Simulation summary

| Crystal | Space group | System | Method | Remark | Result |
|---|---|---|---|---|---|
| TiTaSi₄ | F222, #22 | - | r2SCAN | - | lattice parameter a 4.788 angstrom; length of lattice vector b 8.299 angstrom; lattice parameter c 8.589 angstrom |
| CuAl7 | P4/mmm | - | LDA | doubtful | electronic density of states near the Fermi level (within about 0.4 eV) 0.347 states/eV per atom |
| ZrTi2Nb6 | C2/m | (010) surface, 4.6 Å film | r2SCAN | doubtful | electronic density of states near the Fermi level (within about 0.2 eV) 1.302 states/eV per atom |
| Tl₂CSe₃ | C2/c, #15 | - | mBEEF | doubtful: it includes the strain energy of another functional's geometry | ΔHf 0.0 eV atom⁻¹ |
| MgHf₁₂Al₃ | P4/mmm, #123 | - | r2SCAN+D3(BJ) | - | electronic density of states near the Fermi level (within about 0.4 eV) 0.754 states/eV per atom |
| Ru₂CoCu | P6̄m2, #187 | - | r2SCAN | - | ΔHf 0.2 eV atom⁻¹ |
| Pt₂Al₃ | P3̄m1, #164 | Mo_Pt, 1 in 18 | r2SCAN | doubtful | substitution energy E_sub 4.1 eV |
| LaCu₂P₂ | I4/mmm, #139 | (100)-oriented surface, 7.7 Å film | r2SCAN | - | specific surface energy 1.1 J m⁻² |
| Ti₄Ru₅Ga | P4/mmm, #123 | (110)-oriented surface, 4.3 Å film | HSE06 | - | work function 4.5 eV |
| NiCu2 | P-3m1 | (0001) surface, 12.2 Å film | HSE06 | doubtful | work function 4.7 eV |
| MgTiRh₄Zn₂ | P4/mmm, #123 | Al_Zn (site 1 of 2), 1 in 8 | r2SCAN | - | electronic density of states near the Fermi level (within about 0.4 eV) 0.346 states/eV per atom |
| Sc3Ir2In3 | P-62m | neutral Sc-on-Ir antisite, 24-atom cell | AM05 | - | electronic density of states near the Fermi level (within about 0.4 eV) 0.612 states/eV per atom |
| CdHg₂STe₂ | Imm2, #44 | (100)-oriented surface, 11.2 Å film | rev-vdW-DF2 | doubtful: it includes the strain energy of another functional's geometry | specific surface energy 0.3 J m⁻² |
| Ba₂FeNbO₆ | Fm3̄m, #225 | - | SCAN0 | not the ground state | magnetic moment per atom 0.5 μB/atom |
| Sc₂Ni₅Cu₅ | Pmmm, #47 | V_Ni⁰ (next to 5 Cu and 3 Ni), 24-atom cell, from the pure elements | PET-OMat-S (machine-learned potential) | - | defect formation enthalpy ΔHf 1.3 eV |
| Cs₂ZnSnTe₄ | I4̄2m, #121 | (100)-oriented surface, 9.0 Å film | HSE06 | - | specific surface energy 0.1 J m⁻² |
| YScIr | P6̄2m, #189 | (101̄0)-oriented surface, 12.2 Å film | vdW-DF-C09 | - | work function 2.3 eV |
| ordered Sr₀.₇₅Ca₀.₂₅Ag₂Al₂ | I4mm, #107 | - | PET-MAD-S 1.6 (machine-learned potential) | - | shear modulus (VRH average) 22.72 GPa; VRH-averaged elastic modulus E 60.57 GPa; highest Γ-point phonon frequency of the simulation cell 265.4 cm^-1; energy relative to the composition-weighted average of SrAg₂Al₂ and CaAg₂Al₂ in their P4/nmm forms 1.684 meV atom⁻¹; Poisson's ratio from the Hill-averaged bulk and shear moduli 0.333; polycrystalline longitudinal sound velocity 4.145 km/s |
| CdSnAsSb | Cc, #9 | (010)-oriented surface, 13.4 Å film | r2SCAN | - | mean nearest-neighbour distance 2.670 angstrom; film thickness (nucleus to nucleus) 12.03 angstrom; minimum interatomic distance 2.521 angstrom |
| RbCaCl3 | R3c | neutral Cl vacancy, 30-atom cell, from the pure elements | r2SCAN | - | defect formation enthalpy ΔHf 4.8 eV |
| In3Al2As5 | I-4m2 | neutral In vacancy (site 1 of 2), 30-atom cell | HSE06 | - | theoretical largest gap near EF 1.005 eV; theoretical E_gap (HOMO-LUMO) 0.000 eV |
| Ru₅Ir₄ | I4/mmm, #139 | (100)-oriented surface, 8.0 Å film | HSE06 | doubtful: it includes the strain energy of another functional's geometry | specific surface energy 3.4 J m⁻² |
| La₄Zn₃Si₅ | P6̄m2, #187 | Ga_Zn (site 1 of 2), 1 in 9 | r2SCAN+SOC | - | electronic density of states near the Fermi level (within about 0.4 eV) 0.408 states/eV per atom |
| Mn4CrO8 | C2/m | Co substituting for Mn (site 2 of 3), 1 in 8 | r2SCAN+rVV10 | not the ground state | electronic density of states near the Fermi level (within about 0.4 eV) 0.127 states/eV per atom; near-EF spin polarization -6.37 %; net spin magnetisation per cell 33.6 μ_B; maximum atom-resolved spin moment 4.131 μ_B |
| Ta2N | P-31m | Br substituting for N (site 1 of 2), 1 in 9 | PET-MAD-S 1.6 (machine-learned potential) | - | substitution energy E_sub 8.4 eV |
| Cd3ZnS3Se | Cm | (010) surface, 8.1 Å film | r2SCAN | - | valence band maximum below the vacuum level 6.3 eV |
| Ta₃Mo₂ | I4/mmm, #139 | Hᵢ⁰, 25-atom cell | OFR2 | - | electronic density of states near the Fermi level (within about 0.4 eV) 0.809 states/eV per atom |
| Cd₃S₂Te | C2/c, #15 | - | WC | doubtful: it includes the strain energy of another functional's geometry | ΔHf -0.4 eV atom⁻¹ |
| Mg₃MoN₄ | C2/m, #12 | V_Mg⁰ (site 2 of 2), 48-atom cell | r2SCAN | doubtful: the moment doesn't fit the electron count, so bands are partly filled on this k-mesh | net spin magnetisation per cell 1.814 μ_B; maximum atom-resolved spin moment 0.343 μ_B |
| Cr₂TeO₆ | P4₂/mnm, #136 | (001)-oriented surface, 13.7 Å film | HSE06 | doubtful: the cell's symmetry or starting geometry may have kept it from a lower structure | minimum interatomic distance 1.577 angstrom |
| CoPd₃Si₄ | Pm, #6 | Al_Co, 1 in 4 | HSE06 | doubtful: it includes the strain energy of another functional's geometry | substitution energy E_sub 1.5 eV |
| ordered TiPtGe₀.₇₅Si₀.₂₅ | R3m, #160 | V_Ge⁰ (site 3 of 3), 36-atom cell | r2SCAN | - | theoretical largest gap near EF 0.212 eV; theoretical E_gap (HOMO-LUMO) 0.000 eV |